| Formula | Symmetry | Theory | Atomic volume [Å^3/atom] |
|---|---|---|---|
| Si4Se3S | P1 | r2SCAN+rVV10 | 24 |